DFT results

Crystal & Space group & Case & Functional & Surface energy [J m⁻²] \\
\hline
KPS(001) slab & P$\bar{1}$ & O-terminated, with O and K beneath & r²SCAN & 0.17 \\
BBa$_{2}$Ga$_{2}$Ir$_{2}$(20$\bar{1}$) slab & C2/m & Ga-terminated, with Ir beneath & r²SCAN & 0.82 \\
ScTa4B6 & Cmmm & (021) surface, ending in half a plane of Sc over Ta & r²SCAN & 4.36 \\
FeCo3 & P4/mmm & (102) surface, ending in FeCo3 over FeCo3 & r²SCAN & 2.46 \\
Cu$_{2}$S$_{2}$SeSi(010) slab & Imm2 & Cu-terminated, with S beneath & r²SCAN & 0.38 \\
Co2GaAl & P4/mmm & (111) surface, ending in Co2GaAl over Co2GaAl & r²SCAN & 1.92 \\
silver hollandite (AgMn$_{4}$O$_{8}$) & - & (310) slab, O-terminated, with 2 O beneath & r²SCAN & 0.75 \\
FeMoV$_{4}$(100) slab & P4/mmm & terminated by half a plane of V$_{2}$Mo, with V$_{2}$Fe beneath & r²SCAN & 2.98 \\
HfIn(101) slab & P4/mmm & HfIn-terminated, with HfIn beneath & r²SCAN & 1.33 \\
AgLaSrTe$_{3}$(010) slab & Cmcm & Sr-terminated, with 2 Te beneath & r2SCAN+rVV10 & 0.50 \\
MnPd$_{4}$(110) slab & I4/m & terminated by half a plane of Mn, with Pd beneath & r²SCAN & 1.88 \\
PrY3S6 & P21/m & (001) surface, ending in S over YS & r²SCAN & 0.96 \\
ZnRuO4 & P2/c & (001) surface, ending in O over O and ZnRu & r²SCAN & 0.94 \\
InY$_{2}$(10$\bar{1}$0) slab & P6$_{3}$/mmc & YIn-terminated, with 2 Y beneath & r²SCAN & 1.16 \\
vanadyl arsenate(101) slab & Pnma & O-terminated, with V beneath & r²SCAN & 0.51 \\
Al$_{2}$Ba$_{5}$Er$_{2}$O$_{13}$Zr(0001) slab & P6$_{3}$/mmc & terminated by half a plane of BaO, with Al beneath & r²SCAN & 1.06 \\